Simulation summary

1. β-Ga2O3, gallium self-interstitial (Ga_i), net spin 0 μB at charge +3 and 1 μB at charge +2: HSE06 (remark: one charge is never the lowest (negative U); from an extrapolated curve; such values missed their lab check) relaxation energy (charge +2, from the geometry of charge +3) 1.43 eV, Huang Rhys factor (charge +2, from the geometry of charge +3) 37
2. monoclinic ZrO2 [No. 14], substitutional germanium impurity at the zirconium site (Ge_Zr), net spin 1 μB at charge -1 and 0 μB at charge -2: DD-r2SCAN (remark: one charge is never the lowest (negative U); such values missed their lab check) relaxation energy (charge -1, from the geometry of charge -2) 1.20 eV, Huang Rhys factor (charge -1, from the geometry of charge -2) 22, effective phonon energy (charge -1, along the -1/-2 configuration coordinate) 50 meV, relaxation energy (charge -2, from the geometry of charge -1) 1.15 eV, Huang Rhys factor (charge -2, from the geometry of charge -1) 22, effective phonon energy (charge -2, along the -1/-2 configuration coordinate) 46 meV
3. InGaZnO4 [P2/m], Al on Ga's site next to a vacancy of O, with its cations ordered, on the O site with 1 Ga + 3 In neighbours at a mean 2.15 Å, net spin 1 μB at charge +1 and 0 μB at charge 0, in a metastable form at charge 0: DD-r2SCAN (remark: one charge is never the lowest (negative U); the pair isn't bound at some charges; such values missed their lab check) relaxation energy (charge +1, from the geometry of charge 0) 1.04 eV, Huang Rhys factor (charge +1, from the geometry of charge 0) 42, effective phonon energy (charge +1, along the +1/0 configuration coordinate) 20 meV, relaxation energy (charge 0, from the geometry of charge +1) 0.77 eV, Huang Rhys factor (charge 0, from the geometry of charge +1) 28, effective phonon energy (charge 0, along the +1/0 configuration coordinate) 21 meV
4. ferroelectric orthorhombic HfO2, substitutional lutetium impurity at the hafnium site (Lu_Hf), net spin 1 μB at charge 0 and 0 μB at charge -1: r2SCAN (remark: the same atoms are lower as another defect; from an extrapolated curve; such values missed their lab check) relaxation energy (charge 0, from the geometry of charge -1) 0.64 eV, Huang Rhys factor (charge 0, from the geometry of charge -1) 22
5. α-quartz SiO2 [No. 154], vacancy-hafnium pair (Vac_O–Hf_Si), net spin 0 μB at charge 0 and 1 μB at charge -1: HSE06 (remark: the same atoms are lower as another defect; such values missed their lab check) relaxation energy (charge 0, from the geometry of charge -1) 1.05 eV, Huang Rhys factor (charge 0, from the geometry of charge -1) 24, effective phonon energy (charge 0, along the 0/-1 configuration coordinate) 34 meV, relaxation energy (charge -1, from the geometry of charge 0) 1.02 eV, Huang Rhys factor (charge -1, from the geometry of charge 0) 22, effective phonon energy (charge -1, along the 0/-1 configuration coordinate) 35 meV
6. wurtzite GaN, substitutional germanium impurity at the nitrogen site (Ge_N), net spin 2 μB at charge +3 and 3 μB at charge +2: DD-r2SCAN (remark: one charge is never the lowest (negative U); the same atoms are lower as another defect; the spin is unsure; such values missed their lab check) relaxation energy (charge +3, from the geometry of charge +2) 0.74 eV, relaxation energy (charge +2, from the geometry of charge +3) 2.53 eV
7. c-Si, carbon-sulfur pair (C_i–S_Si), net spin 1 μB at charge +1 and 0 μB at charge 0: r2SCAN (remark: the same atoms are lower as another defect; one charge would lose its carrier to a band; such values missed their lab check) relaxation energy (charge +1, from the geometry of charge 0) 0.07 eV, Huang Rhys factor (charge +1, from the geometry of charge 0) 2.5, effective phonon energy (charge +1, along the +1/0 configuration coordinate) 29 meV, relaxation energy (charge 0, from the geometry of charge +1) 0.09 eV, Huang Rhys factor (charge 0, from the geometry of charge +1) 2.7, effective phonon energy (charge 0, along the +1/0 configuration coordinate) 32 meV
8. 4H-SiC [P63mc], Be on C's site, on the quasi-cubic site of C, net spin 1 μB at charge -1 and 0 μB at charge -2: HSE06 (remark: the same atoms are lower as another defect; such values missed their lab check) relaxation energy (charge -1, from the geometry of charge -2) 0.41 eV, Huang Rhys factor (charge -1, from the geometry of charge -2) 6.6, effective phonon energy (charge -1, along the -1/-2 configuration coordinate) 56 meV, relaxation energy (charge -2, from the geometry of charge -1) 0.41 eV, Huang Rhys factor (charge -2, from the geometry of charge -1) 6.5, effective phonon energy (charge -2, along the -1/-2 configuration coordinate) 56 meV
9. β-Si3N4, silicon-on-nitrogen antisite defect (Si_N), on the N site with 3 Si neighbours at a mean 1.74 Å, net spin 1 μB at charge 0 and 0 μB at charge -1, in a metastable form at charge 0: r2SCAN (remark: one charge is never the lowest (negative U); such values missed their lab check) relaxation energy (charge 0, from the geometry of charge -1) 0.96 eV, Huang Rhys factor (charge 0, from the geometry of charge -1) 33, effective phonon energy (charge 0, along the 0/-1 configuration coordinate) 24 meV, relaxation energy (charge -1, from the geometry of charge 0) 1.12 eV, Huang Rhys factor (charge -1, from the geometry of charge 0) 35, effective phonon energy (charge -1, along the 0/-1 configuration coordinate) 28 meV
10. zinc-blende SiGe, vacancy-boron pair (Vac_Si–B_Ge), an ordered alloy, net spin 2 μB at charge -1 and 1 μB at charge -2: r2SCAN (remark: the spin is unsure; the pair isn't bound at some charges; such values missed their lab check) relaxation energy (charge -1, from the geometry of charge -2) 0.13 eV, Huang Rhys factor (charge -1, from the geometry of charge -2) 9.2, effective phonon energy (charge -1, along the -1/-2 configuration coordinate) 14 meV, relaxation energy (charge -2, from the geometry of charge -1) 0.05 eV, Huang Rhys factor (charge -2, from the geometry of charge -1) 3.8, effective phonon energy (charge -2, along the -1/-2 configuration coordinate) 13 meV
11. bixbyite In2O3, hydrogen-vacancy pair (H_i–Vac_O), net spin 1 μB at charge +2 and 0 μB at charge +1, in a metastable form at charge +1: r2SCAN (remark: one charge is never the lowest (negative U); the pair isn't bound at some charges; from an extrapolated curve; such values missed their lab check) relaxation energy (charge +1, from the geometry of charge +2) 0.29 eV, Huang Rhys factor (charge +1, from the geometry of charge +2) 9.3
12. α-Al2O3, substitutional yttrium impurity at the aluminum site (Y_Al), net spin 1 μB at charge +1 and 0 μB at charge 0: HISS (remark: from an extrapolated curve; such values missed their lab check) relaxation energy (charge +1, from the geometry of charge 0) 1.57 eV, Huang Rhys factor (charge +1, from the geometry of charge 0) 27